r2SCAN meta-GGA predicts that tetragonal La₂Au₃Ga₄Ge in P4̄m2 has an absorptive part of the interband relative permittivity at 3 eV of 14 and an absorptive part of the interband relative permittivity at 5 eV of 7.0.
r2SCAN meta-GGA predicts that cubic Ba₄Pt in Pm3̄m has a 5p orbital population per Ba atom (occupied states) of 6.0, an occupied Ba 5p band centre relative to E_F of -14.38 eV, a 5d orbital population per Pt atom (occupied states) of 9.5 and an occupied Pt 5d band centre relative to E_F of -2.79 eV.